GaNiSc<sub>2</sub>O<sub>6</sub> [R3, rhombohedral] | PBEsol+SOC | electronic density of states near the Fermi level (within about 0.2 eV): 0.335 states/eV per atom | largest local spin magnetic moment μ<sub>spin</sub>: 0.739 μ_B | maximum on-site orbital magnetic moment (absolute value): 0.056 μ_B
Sr4CuAuSb2 [P4/mmm], on the lattice of Sr4CuAuBi2 | MACE-MPA-0 (machine-learned potential) | elastic stiffness coefficient c<sub>44</sub>: 12.45 GPa | Voigt-Reuss-Hill Poisson ratio ν<sub>VRH</sub>: 0.234 | isotropic aggregate V<sub>P</sub>: 2.888 km s⁻¹ | transverse sound velocity v<sub>t</sub> of the polycrystalline aggregate: 1.702 km s⁻¹ | Debye temperature derived from elastic moduli: 176.8 K
ordered Mg<sub>0.5</sub>Cd<sub>0.5</sub>Te [Cm, monoclinic] | MS2 | calculated smallest direct gap: 1.793 eV
BiSnIn<sub>2</sub>Au [P3m1, trigonal] | AM05 | calculated band gap: 0.00 eV
CaHg<sub>2</sub>Ge [Fm-3m, cubic] | HSEsol | calculated band gap: 0.00 eV
Al<sub>2</sub>Cr<sub>3</sub>HfC<sub>2</sub> [P3m1, trigonal] | SevenNet-l3i5 (machine-learned potential) (remark: without LO-TO splitting) | highest phonon wavenumber at q = 0 (without LO–TO splitting): 658 1/cm
GaRuMg [Amm2, orthorhombic] | HISS | atomic volume: 14.5 A^3/atom
InAlAsSb [P21/m] | AM05 | electronic density of states near the Fermi level (within about 0.2 eV): 0.365 states/eV per atom
Ruddlesden-Popper Ba2ZrO4 [I4/mmm] | HSE06 (remark: doubtful: two programs disagree under PBEsol) | minimum first-shell coordination distance d<sub>min</sub> of Ba: 2.622 Å
Cd3BiCl3 [Pm] | r2SCAN+D4 | formation enthalpy: -0.81 eV atom⁻¹
MnCaO<sub>2</sub> [Pmmn, orthorhombic], under 2 GPa pressure | PBEsol+SOC | net magnetization: 1.25 Bohr magnetons per atom
HfTi<sub>2</sub>CrC<sub>2</sub>N<sub>2</sub> [Cm, monoclinic], Cm site ordering, fraction of unlike pairs = 42% | r2SCAN | net magnetization: 0.29 Bohr magnetons per atom
C<sub>7</sub>Br<sub>9</sub>N [Fdd2, orthorhombic] | HSE06+D3(BJ) (remark: doubtful: it includes the strain energy of another functional's geometry) | formation enthalpy: 0.10 eV atom⁻¹
Al<sub>2</sub>In<sub>3</sub>N<sub>2</sub>P<sub>3</sub> [R3m, rhombohedral] | MACE-MPA-0 (machine-learned potential) | atomic volume: 19.8 A^3/atom
Hf<sub>3</sub>P<sub>4</sub> [C2/m, monoclinic] | PBEsol | atomic volume: 19.5 A^3/atom
Co5RuAl6 [Cmmm], on the lattice of Rh5RuAl6 | PBEsol | K<sub>0</sub>: 113 GPa
PbSi<sub>4</sub>O<sub>9</sub> [C2, monoclinic] | HSE06 | lattice parameter a: 7.057 Å | cell parameter along the b axis: 11.11 Å | lattice parameter c: 4.355 Å | density: 4.939 g/cc | avg. NN distance r<sub>NN</sub>: 1.690 Å | conventional-cell β: 114.1 deg
Cu<sub>2</sub>Ni<sub>5</sub>V [I4/mmm, tetragonal], +1.2% biaxial strain parallel to (001) | PBEsol | atomic volume: 10.9 A^3/atom
SiSSe [P222<sub>1</sub>, orthorhombic] | DD-RSH-CAM | calculated band gap: 2.88 eV
zinc-blende BeS [F-43m, cubic], (111) in-plane biaxial strain of +1.5%, no out-of-plane cell relaxation | PBEsol | calculated smallest direct gap: 5.360 eV
Mg2CuAlS4 [I-42m], on the lattice of Mg2CuAlSe4 | r2SCAN | electron effective mass m*: 0.24 m0
scheelite-type ReRbO<sub>4</sub> | GW (G0W0 from PBE) | calculated smallest direct gap: 7.217 eV
PbGaAlBr<sub>6</sub> [R3, rhombohedral], uniaxially strained by +1% along [11-20], zero transverse strain | r2SCAN+D3(BJ) (remark: doubtful: the result may have an error that comes from the set-up or the analysis) | electron effective mass m*: 1.97 m0
FeHgC<sub>4</sub>N<sub>4</sub>S<sub>4</sub> [I-4, tetragonal] | WC (remark: doubtful: it includes the strain energy of another functional's geometry) | formation enthalpy: 0.24 eV atom⁻¹